Calculated properties

[r²SCAN] ZnRh2Ba2 (R-3m): volume = 33.2 Å^3/atom